Calculated properties

With r2SCAN on HSE06 geometries, we obtain for a gold substitutional on aluminum in alpha-alumina (charge 0, spin 1, about C3 symmetry, nucleus: O with 3 Al at 1.84 to 2.00 Å and 1 Au at 2.16 Å, 2.16 Å from the atom with the most spin, mean of 3 alike) (remark: in a test radical the isotropic part was over 25% off the all-electron value) a ¹⁷O Fermi contact term of -39.6 MHz and an A_dip(¹⁷O) (A∥ = A_iso + 2A_dip) of -15.1 MHz.
With DD-r2SCAN, we obtain for silicon on the nitrogen site complexed with a hydrogen interstitial in beta-silicon nitride (on the N site with 3 Si neighbours at a mean 1.74 Å, net spin 1 μB at charge -1 and 0 μB at charge -2, in a metastable form at charge -2) (remark: one charge is never the lowest (negative U); the pair isn't bound at some charges) a double acceptor level (1-/2-) above Ev of 5.16 eV and a double acceptor level (1-/2-) below Ec of 1.79 eV.
With G0W0 from r2SCAN + r2SCAN relaxation energies, we obtain for Re on Ga's site in Ga3AlP4 (P-43m) (an ordered alloy) (remark: spin-orbit coupling matters here, and is left out; less sure for a partly filled d or f shell; not converged with the cell's size; not checked against measurements) a donor level (1+/0) above Ev of 0.76 eV and an acceptor level (0/1-) above Ev of 2.00 eV.
With transition-state theory on rev-vdW-DF2 with r2SCAN+rVV10's prefactor, we obtain for a single Nb adatom on uncoated MgO(100) (remark: the same calculation in r2SCAN+rVV10 missed its lab check on barriers) a site-to-site jump frequency per path along the easiest direction at 25 °C of 62 s⁻¹, a site-to-site jump frequency per path along the easiest direction at 100 °C of 6700 s⁻¹, a site-to-site jump frequency per path along the easiest direction at 250 °C of 1.4e+06 s⁻¹ and a site-to-site jump frequency per path along the easiest direction at 400 °C of 2.6e+07 s⁻¹.